{"compound": "low-density amorphous InGaZnO₄ (4.75 g/cm³)", "system": "O atom (bonded to 2 In and 2 Zn at 1.97 to 2.23 Å), non-defective cell, melt-quench realization 2", "method": "HSE06 on r2SCAN geometries", "remark": "such values missed their lab check; a learned potential made the glass", "NQCC C_Q for ¹⁷O [MHz]": 4.60}
{"compound": "amorphous In-Ga-Zn-O (In:Ga:Zn = 4:1:1)", "system": "O atom (neighbours Ga at 1.92 Å (which has 6 O), Zn at 1.95 Å (4 O), In at 2.04 Å (6 O); 3.36 Å from the defect) at an O vacancy holding two H (charge 0; as two H on metals; the missing O was bonded to 3 In and 1 Zn; nearest metals In at 2.1 Å, In at 2.1 Å, In at 2.1 Å, In at 3.3 Å and In at 3.8 Å)", "method": "LAK on r2SCAN geometries", "remark": "such values missed their lab check; a learned potential made the glass; includes a lasting rearrangement of the glass; the sign means little, as η is near 1", "NQCC C_Q for ¹⁷O [MHz]": 4.00, "EFG asymmetry parameter η": 0.95}
{"compound": "amorphous In-Ga-Zn-O (In:Ga:Zn = 3:2:1)", "system": "O atom (bonded to 2 In and 1 Ga; 2.96 Å from the defect) at an O vacancy (charge 0; the missing O was bonded to 2 In, 1 Ga and 1 Zn; nearest metals Zn at 1.7 Å, Ga at 1.7 Å, In at 2.6 Å, In at 3.0 Å and In at 3.7 Å)", "method": "r2SCAN meta-GGA", "remark": "such values missed their lab check; a learned potential made the glass", "NQCC C_Q for ¹⁷O [MHz]": 4.72, "EFG asymmetry parameter η": 0.73}